[DD-r2SCAN] α-Al2O3 [R-3c], complex formed by La substituting for Al and C substituting for Al, ground-state configuration in each charge state (remark: the supercell may bias an open shell's anisotropy; not checked against measurements): lowest principal value of the force dipole tensor at defect charge q = 0 (positive when it dilates the crystal) = 19.3 eV, second-largest principal component of the elastic dipole tensor for charge state 0 (positive if the defect expands the lattice) = 33.2 eV, largest principal value of the elastic dipole tensor in charge state 0 (positive for lattice expansion) = 51.0 eV
[DFT-r2SCAN] wurtzite GaN, complex formed by O substituting for N and Fe substituting for Ga, ground-state configuration in each charge state (remark: not checked against measurements): lowest principal value of the force dipole tensor at defect charge q = 0 (positive when it dilates the crystal) = 2.0 eV, second-largest principal component of the elastic dipole tensor for charge state 0 (positive if the defect expands the lattice) = 3.4 eV, largest principal value of the elastic dipole tensor in charge state 0 (positive for lattice expansion) = 3.7 eV
[DFT-r2SCAN] zinc-blende GaAs [F-43m], Mo substituting for Ga, ground-state configuration in each charge state (remark: the spin is unsure): lowest principal value of the force dipole tensor at defect charge q = 0 (positive when it dilates the crystal) = 1.0 eV, second-largest principal component of the elastic dipole tensor for charge state 0 (positive if the defect expands the lattice) = 1.0 eV, largest principal value of the elastic dipole tensor in charge state 0 (positive for lattice expansion) = 2.2 eV
[DFT-HSE06] monoclinic HfO2 [P21/c], complex formed by Y substituting for Hf and Ti substituting for Hf, ground-state configuration in each charge state (remark: the pair may not be bound; the supercell may bias an open shell's anisotropy; not checked against measurements): algebraically smallest eigenvalue of P_ij, the elastic dipole tensor, in the -2 charge state with E_F at the valence-band edge (positive if the crystal expands) = 4.1 eV, middle of the three eigenvalues of the elastic dipole P, charge state q = -2, Fermi level pinned at the VBM, P > 0 for expansion = 4.6 eV, highest elastic dipole principal value for the defect with charge -2, Fermi level at the top of the valence band (expansion positive) = 14.5 eV